DFT results

Task: estimate the PBEsol on HSE06 geometries result for vanadium (V, which isn't a vacancy) on Si's site next to interstitial C in 4H-SiC in P63mc (4H polytype, charge +1, spin 1, on the quasi-cubic site of Si, about C3v symmetry, nucleus: Si with 4 C at 1.85 to 1.90 Å, 3.21 Å from the atom with the most spin, mean of 6 alike) (remark: the ground state is unsure; the isotropic part lacks core polarization).
Answer: isotropic hyperfine constant a(²⁹Si) -7.18 MHz and ²⁹Si anisotropic HFCC A_aniso (A∥ = A_iso + 2A_aniso) -0.41 MHz

Task: estimate the PBEsol on HSE06 geometries result for In on Si's site next to Te on Si's site in diamond cubic Si in Fd-3m (charge 0, spin 1/2, about C3v symmetry, nucleus: Si with 4 Si at 2.35 to 2.36 Å, 3.63 Å from the atom with the most spin, mean of 6 alike) (remark: the cell is far too small for this state; the isotropic part lacks core polarization).
Answer: isotropic hyperfine constant a(²⁹Si) -8.82 MHz and ²⁹Si anisotropic HFCC A_aniso (A∥ = A_iso + 2A_aniso) -0.40 MHz